Q: What does r2SCAN+rVV10 give for the Bi(0001)/Al-terminated Ta2AlC(0001) interface?
A: The work of separation is 1.12 J m-2, the work of adhesion (capped at twice the metal surface energy) is 0.622 J m-2, the wetting angle is 0 ° and the equilibrium interface separation d_eq is 2.42 Å.

Task: estimate the r2SCAN+rVV10 result for PtTe2/WS2 monolayer.
Answer: unrelaxed W_sep 0.278 J m-2, interfacial separation d_int 3.50 Å, WF of the contact 4.39 eV and vacuum-level shift ΔE_vac upon sheet adsorption 0.0748 eV

Task: estimate the DFT-HSE06 result for Y3SbO7 (space group Cmcm, #63).
Answer: theoretical E_g 4.86 eV

Q: What does r2SCAN+rVV10 give for a film of CaCl2(100) on CuGaSe2(101), fit 2?
A: The work of separation is 0.438 J m-2, the minimum atom–atom distance between film and substrate is 2.29 Å and the dipole potential step across the interface is 0.977 eV.

Task: estimate the r2SCAN+rVV10 with HSE06 band edges result for monolayer InSe on RhTe2 (remark: this method failed a lab check: a barrier's change between two contacts, against spectra).
Answer: electron Schottky barrier 0.839 eV and hole Schottky barrier 1.57 eV

Q: What does r2SCAN+rVV10 give for a film of Nb(111) on rhombohedral Al2O3(0001)?
A: The minimum atom–atom distance between film and substrate is 2.31 Å and the dipole potential step across the interface is 0.709 eV.

Q: What does r2SCAN+rVV10 give for a film of CuAlS2(101) on SnO2(100)?
A: The work of separation is 1.35 J m-2, the minimum atom–atom distance between film and substrate is 1.74 Å and the dipole potential step across the interface is -0.584 eV.

Task: estimate the r2SCAN+rVV10 with HSE06 band edges result for BaZnF4(110) deposited on As2Te3(001).
Answer: ΔE_v (BaZnF4 relative to As2Te3) -3.62 eV and ΔE_c (BaZnF4 relative to As2Te3) 2.88 eV

Task: estimate the r2SCAN+rVV10 result for a film of K2PtCl6(110) on tetragonal BaTiO3(110).
Answer: work of separation 0.523 J m-2, minimum atom–atom distance between film and substrate 2.62 Å and dipole potential step across the interface -0.152 eV

Q: What does r2SCAN+rVV10 give for a film of TiO(20-1) on LaGa2(10-12)?
A: The work of separation is 1.62 J m-2, the minimum atom–atom distance between film and substrate is 2.60 Å and the Φ(TiO) − Φ(LaGa2) is -1.20 eV.

Q: What does r2SCAN+rVV10 give for Pnma Ni2Si(001) on R-3c TeO3(10-11)?
A: The minimum atom–atom distance between film and substrate is 1.61 Å and the dipole potential step across the interface is -0.674 eV.

Q: What does r2SCAN+rVV10 give for P63mc MoN(10-10) on Ibam SiSe2(110) (remark: this method failed a lab check: work of separation)?
A: The work of separation is 0.637 J m-2.

Q: What does r2SCAN+rVV10 give for 1L-HfSSe/1L-HfSe2?
A: The binding energy per unit area is 13.9 meV/Å², the interface spacing is 3.45 Å and the interlayer dipole step is 0.00134 eV.

Q: What does r2SCAN with HSE06 band edges give for Mo3Ti on amorphous HfO2 (remark: a learned potential made the glass; doubtful)?
A: The hole Schottky barrier is 4.08 eV.

Task: estimate the r2SCAN+rVV10 result for a film of Nb(110) on ScAl3N4(010) [wurtzite (11-20)] (remark: this method failed a lab check: work of separation).
Answer: work of separation 2.42 J m-2

Q: What does r2SCAN+rVV10 give for a film of MgBr2(0001) on K2Pt(111)?
A: The work of separation is 0.162 J m-2, the minimum atom–atom distance between film and substrate is 3.30 Å and the dipole potential step across the interface is 0.217 eV.

Q: What does r2SCAN with HSE06 band edges give for CoSi in contact with ZnSe(110) (remark: this method failed a lab check: a barrier's change between two contacts on one III–V crystal; this method failed a lab check: a barrier's change between two nitrides or other such compounds on Si or Ge)?
A: The electron Schottky barrier is 0.971 eV and the hole Schottky barrier is 1.32 eV.

Task: estimate the r2SCAN+rVV10 result for a film of FeSe2(101) on orthorhombic CsPbBr3(010).
Answer: work of separation 0.508 J m-2, minimum atom–atom distance between film and substrate 2.65 Å and dipole potential step across the interface -0.00322 eV

Task: estimate the r2SCAN+rVV10 result for a film of TiAl3(101) on Ca2SnO4(010) (remark: this method failed a lab check: work of separation).
Answer: work of separation 3.28 J m-2

Task: estimate the r2SCAN+rVV10 result for a film of HfN(100) on cubic LaAlO3(110) (remark: this method failed a lab check: work of separation).
Answer: work of separation 2.01 J m-2

Task: estimate the r2SCAN+rVV10 result for a film of TiAl(001) on GaSb(100).
Answer: minimum atom–atom distance between film and substrate 2.67 Å and dipole potential step across the interface 0.587 eV

Q: What does r2SCAN+rVV10 give for a film of CaMg2As2(0001) on SnTe(111)?
A: The work of separation is 0.702 J m-2, the minimum atom–atom distance between film and substrate is 2.92 Å and the dipole potential step across the interface is -0.508 eV.

Q: What does r2SCAN+rVV10 give for Pnma BaCO3(001) on Fm-3m ZrO2(111)?
A: The work of separation is 0.374 J m-2, the minimum atom–atom distance between film and substrate is 2.70 Å and the dipole potential step across the interface is -0.692 eV.

Q: What does r2SCAN with HSE06 band edges give for HfN on CdZnTe2(110) (remark: this method failed a lab check: a barrier's change between two contacts on one III–V crystal; this method failed a lab check: a barrier's change between two nitrides or other such compounds on Si or Ge)?
A: The electron Schottky barrier is 0.348 eV and the hole Schottky barrier is 1.13 eV.